Relaxed structures from a DFT study of a free-standing (-101) film of 8 cation layers cut from monoclinic (P21/c) Hf0.5Zr0.5O2; Hf and Zr in alternate planes, with 4 H2O taken up on each face per 35 Å² cell

They can include metastable forms, forms that only their symmetry keeps from distorting, and reference structures, such as a clean host or a free molecule. Many lattices were held, and may come from another functional. Learned potentials proposed many of the starting structures, and made any amorphous part.

A film (16 H, 8 Hf, 40 O and 8 Zr atoms), relaxed in r2SCAN+rVV10:
72
Lattice="5.2088 0 0 0 6.7262 0 0 0 34.6" pbc="T T F"
H 1.489 4.429 7.019
H 4.535 1.426 7.933
O 1.631 4.78 7.901
H 1.577 6.522 8.405
H 1.253 4.102 8.543
O 1.503 0.759 8.566
H 2.451 1.072 8.672
H 3.182 4.543 8.696
O 4.069 1.569 8.763
H 3.951 3.117 8.891
O 3.944 4.111 9.133
O 1.021 3.103 9.812
H 1.933 3.052 10.128
Hf 0.17 1.047 10.424
O 1.191 5.889 10.637
O 3.961 6.328 10.911
Zr 4.986 4.482 11.062
O 4.215 2.469 11.429
O 1.644 1.379 11.809
Zr 2.38 6.142 12.34
O 1.32 4.116 12.549
O 3.844 4.578 12.845
Hf 2.823 2.626 12.962
O 3.472 0.722 13.553
O 0.852 6.291 13.77
Hf 0.234 4.373 14.423
O 1.28 2.403 14.541
O 3.966 2.87 14.793
Zr 5.003 0.88 14.927
O 4.347 5.655 15.582
O 1.751 4.579 15.76
Zr 2.401 2.619 16.391
O 1.361 0.635 16.533
O 3.882 1.108 16.787
Hf 2.83 5.873 16.934
O 3.443 3.929 17.585
O 0.834 2.813 17.709
Hf 0.228 0.873 18.361
O 1.275 5.636 18.504
O 3.964 6.111 18.759
Zr 5.006 4.126 18.903
O 4.37 2.16 19.553
O 1.764 1.094 19.695
Zr 2.396 5.864 20.36
O 1.366 3.867 20.493
O 3.881 4.343 20.75
Hf 2.841 2.373 20.877
O 3.43 0.443 21.552
O 0.822 6.036 21.675
Hf 0.227 4.113 22.315
O 1.25 2.156 22.448
O 3.947 2.631 22.737
Zr 4.999 0.623 22.92
O 4.323 5.371 23.514
O 1.724 4.302 23.718
O 1.391 0.366 24.335
Zr 2.367 2.274 24.254
O 3.83 0.875 24.67
Hf 2.805 5.685 24.786
H 4.412 3.531 25.509
O 3.455 3.687 25.596
H 0.263 1.832 25.77
O 0.913 2.55 25.833
H 1.024 4.134 26.315
O 1.263 5.096 26.43
H 0.427 5.59 26.443
O 3.737 6.131 26.825
H 3.484 0.345 27.127
H 3.408 2.475 27.122
H 2.037 1.898 27.208
H 3.348 5.52 27.463
O 2.933 1.756 27.581

A film (16 H, 8 Hf, 40 O and 8 Zr atoms), relaxed in r2SCAN+rVV10:
72
Lattice="5.2088 0 0 0 6.7262 0 0 0 34.1" pbc="T T F"
H 2.142 4.592 7
O 1.213 4.822 7.129
H 0.717 1.109 7.326
H 1.163 6.349 7.707
H 0.918 4.167 7.808
O 1.168 0.587 8
H 3.058 1.161 8.39
O 3.902 1.641 8.375
H 3.673 2.608 8.514
H 2.922 4.89 9.045
O 3.504 4.118 9.065
O 0.852 3.05 9.215
H 1.809 3.199 9.346
Hf 0.204 1.035 10.037
O 1.22 5.854 10.151
O 3.991 6.36 10.476
Zr 4.974 4.448 10.574
O 4.357 2.408 11.128
O 1.738 1.357 11.291
Zr 2.402 6.1 11.898
O 1.354 4.093 12.082
O 3.86 4.568 12.377
Hf 2.839 2.61 12.506
O 3.422 0.683 13.155
O 0.821 6.284 13.254
Hf 0.246 4.351 13.941
O 1.284 2.382 14.065
O 3.98 2.856 14.327
Zr 5.01 0.861 14.457
O 4.388 5.629 15.133
O 1.786 4.568 15.254
Zr 2.413 2.6 15.913
O 1.371 0.617 16.052
O 3.888 1.091 16.315
Hf 2.842 5.854 16.453
O 3.435 3.91 17.12
O 0.831 2.801 17.213
Hf 0.237 0.857 17.881
O 1.285 5.621 18.02
O 3.977 6.094 18.281
Zr 5.017 4.11 18.42
O 4.388 2.145 19.078
O 1.78 1.083 19.205
Zr 2.407 5.851 19.876
O 1.374 3.856 20.009
O 3.889 4.329 20.268
Hf 2.851 2.361 20.393
O 3.434 0.431 21.071
O 0.827 6.026 21.186
Hf 0.235 4.102 21.831
O 1.259 2.146 21.963
O 3.956 2.62 22.254
Zr 5.008 0.612 22.435
O 4.333 5.361 23.032
O 1.735 4.293 23.23
Zr 2.374 2.265 23.769
O 1.398 0.356 23.85
O 3.837 0.865 24.187
Hf 2.812 5.676 24.302
H 4.415 3.519 25.031
O 3.458 3.678 25.115
H 0.261 1.823 25.275
O 0.909 2.544 25.338
H 1.026 4.126 25.827
O 1.267 5.087 25.947
H 0.432 5.584 25.96
O 3.739 6.124 26.342
H 3.482 0.337 26.644
H 3.398 2.468 26.641
H 2.028 1.888 26.725
H 3.348 5.512 26.979
O 2.924 1.748 27.1
